DFT results

Calculations on TiVW (P4/nmm) with PET-OMAD-S (machine-learned potential) yield an elastic stiffness coefficient c44 of 20.53 GPa, a Poisson's ratio (Voigt–Reuss–Hill average) of 0.413, a vL (polycrystal) of 4.321 km/s, an aggregate shear-wave velocity VS of 1.664 km/s and a Debye temperature from elastic wave velocities of 228.1 K.

With rVV10, we obtain for Zr substituting for W in WGe2 (I4/mmm) (1 in 9) an electronic density of states near the Fermi level (within about 0.4 eV) of 0.300 states/eV per atom.

Calculations on BaIrAl2In2 (Pmc21) with PET-OMat-S (machine-learned potential) yield an aggregate shear-wave velocity VS of 2.022 km/s and a Debye temperature from elastic wave velocities of 232.4 K.

Calculations on a Ta4Ir(100) slab (I4/m) (7.1 Å thick layer) with DFT (r2SCAN) yield a surface energy γ of 2.8 J/m2.

With BEEF-vdW, we obtain for a (100) film of Y2Ni2Sn (about 7 Å thick (on the ordered crystal's own axes)) an electronic density of states near the Fermi level (within about 0.2 eV) of 0.734 states/eV per atom.

Calculations on Au substituting for Ag in KAgF6 (R-3m) (1 in 4) with hybrid DFT (HSE06) yield a calculated maximum gap around the Fermi energy of 3.020 eV and a calculated occupied-unoccupied gap of 3.020 eV.

With DFT (r2SCAN), we obtain for CoRhNi4Al8 (P2/m) an average distance between Co and its 14 nearest neighbours of 2.618 Å and an average distance between Rh and its 14 nearest neighbours of 2.651 Å.

With PET-OMat-S (machine-learned potential), we obtain for Ir2RhAl8 (Immm) a shear modulus (VRH average) of 66.01 GPa, a Young's modulus (Voigt–Reuss–Hill average) of 172.3 GPa, a Poisson's ratio (Voigt–Reuss–Hill average) of 0.305, a vL (polycrystal) of 5.805 km/s, an aggregate shear-wave velocity VS of 3.073 km/s and a Debye temperature from elastic wave velocities of 412.9 K.